DFT results

Crystal	Space group	Case	Method	Remark	Result	lab value
MoSeTe	Pm, #6	-	DFT-LDA	-	density of states within about 0.4 eV of the Fermi level 0.340 states/eV per atom	-
TiSeS4	P2/m, #10	-3.6% biaxial strain in the (100) plane, other dimensions held	HSE06+D3	-	computed band gap 0.98 eV	-
Nb2In	I4/mmm, #139	-	PET-OMAD-S (machine-learned potential)	-	bulk modulus 134 GPa	-
Mo3Co2NiSi3	P3m1, #156	+2% uniaxial strain along [1-100]	HSE06 hybrid DFT	-	density of states within about 0.2 eV of the Fermi level 0.391 states/eV per atom; energy relative to the unstrained cell 1.120 meV/atom; uniaxial stress, positive in tension 1.633 GPa	-
Mg2AgGaSeO3	Cm	-	r2SCAN meta-GGA	-	bulk modulus 90 GPa	-
SrCu2S2	I4/mmm	-	rMGGAC	-	mean electron effective mass 0.33 electron masses	-
YScSi	I4/mmm, #139	-	PBEsol+SOC	doubtful: the average over energy may be far from the value at the Fermi level itself, and can even change the other way	density of states within about 0.2 eV of the Fermi level 1.306 states/eV per atom	-
NaLi3Au4Br8	R-3m, #166	+1.2% biaxial strain in the (0001) plane	r2SCAN meta-GGA	-	volume 28.2 Å³ per atom	-
Ca2Ir3Pb	R-3m, #166	-	vdW-DF-cx	-	density of states within about 0.2 eV of the Fermi level 0.917 states/eV per atom	-
Ge3Si4C3	R3m, #160	-	r2SCAN meta-GGA	-	density of states within about 0.2 eV of the Fermi level 0.126 states/eV per atom	-
Ba3Cu6SiGe2	C2/m, #12	+2.25% biaxial strain in the (001) plane, other dimensions held	r2SCAN meta-GGA	-	mean distance to the nearest neighbour 2.650 Å; shortest distance from Ba to its first shell of neighbours 3.144 Å; longest distance from Ba to its first shell of neighbours 3.769 Å	-
LaGe	P63/mmc, #194	started as NiAs type	PET-MAD-S 1.6 (machine-learned potential)	-	formation energy -0.62 eV per atom	-
Fe2CoNi4	Imm2	-	MACE-MPA-0 (machine-learned potential)	-	formation energy -0.02 eV per atom	-
HfZrTi2Pd4Cu4Ga4	I-42m	at 5 GPa	r2SCAN meta-GGA	-	volume 14.4 Å³ per atom	-
Cr4Sn	I4/m	-	r2SCAN meta-GGA	-	density of states within about 0.2 eV of the Fermi level 0.476 states/eV per atom; shear modulus (Hill average) 115.9 GPa; Young's modulus (Hill average) 296.1 GPa; elastic constant C11 374.4 GPa; elastic constant C12 136.2 GPa; elastic constant C13 147.4 GPa	-
C7H12Cl6N6O6	C2, #5	at 2 GPa	r2SCAN+D3(BJ)	-	computed smallest direct gap 4.258 eV	-
Zr3AlN	Cmcm, #63	-	r2SCAN-L	-	density of states within about 0.2 eV of the Fermi level 0.572 states/eV per atom	-
MgCd5Se3Te3	Pm, #6	-	WC	-	mean electron effective mass 0.07 electron masses	-
MgBi2O6	P42/mnm, #136	-	HSE06 hybrid DFT	-	computed smallest direct gap 1.042 eV	band gap 1.61 eV (trirutile)
CoPt3Ni2V3	Imm2, #44	-	r2SCAN meta-GGA	-	formation energy 0.07 eV per atom	-
V2Ni3Pd3	Fmmm, #69	-	MACE-MPA-0 (machine-learned potential)	without LO-TO splitting	highest zone-center phonon frequency 265 cm⁻¹	-
Sc2Bi2Sb2Te9	Cm, #8	-	r2SCAN+D3(BJ)	-	volume 32.9 Å³ per atom	-
Ac2SeTeBr2	P-3m1, #164	-	GGA-PBEsol	-	mean electron effective mass 0.29 electron masses	-
TaNbP2	Pc	-	DFT-LDA	-	computed band gap 0.00 eV	-
SrTiF6	Fm-3m	-	GGA-PBEsol	-	volume 19.5 Å³ per atom	-
AgAuBi8	C222, #21	on the lattice of AgAuSn8	r2SCAN meta-GGA	-	reflectance at 589 nm 67.24 %; refractive index at 589 nm 3.122; extinction coefficient at 589 nm 4.596; refractive index at 193 nm 0.808; extinction coefficient at 193 nm 2.216	-
ZnTe	P6422, #181	-	WC	-	hole mass (harmonic mean over directions) 0.257 m_e	ZnTe (zincblende, F-43m): hole mass 0.65 m_e (300 K)
BaRu2Ge2	Fddd, #70	-	GGA-PBEsol	-	density of states within about 0.2 eV of the Fermi level 0.293 states/eV per atom	-
Mn5Fe2Pt7	P4/mmm, #123	-	r2SCAN meta-GGA	not the ground state	volume 14.8 Å³ per atom	-
PdPtTe4	Pca21, #29	-	r2SCAN meta-GGA	-	volume 24.6 Å³ per atom	-
FePdNi	C2/m, #12	-	GGA-PBEsol	-	net magnetic moment 1.23 μB per atom	-
Pd2Si	P63/mmc	at 15 GPa	vdW-DF	-	computed band gap 0.00 eV	Pd2Si (P-62m) at ambient pressure: band gap 0 eV (a metal, no gap)